According to r2SCAN, orthorhombic AlRuHf in No. 63 has an elastic stiffness constant C44 of 74.8 GPa, an elastic stiffness constant C55 of 115 GPa and an elastic stiffness constant C66 of 56.7 GPa.